According to r2SCAN+rVV10, CuRbTe (space group P6_3/mmc) has a magnetic moment of 0.00 μB/atom.

At the PBE0 level, HeSiO2 (space group R32) shows a volume of 12.6 Å³/atom.

According to r²SCAN, β-Ca3N2 (anion: N) has an energy of hydrolysis to NH3 of -4.16 eV per H₂O.

According to PBE, A15 AlMo3 (space group Pm-3n) has a shear modulus of 122.3 GPa and a Young's modulus of 310 GPa.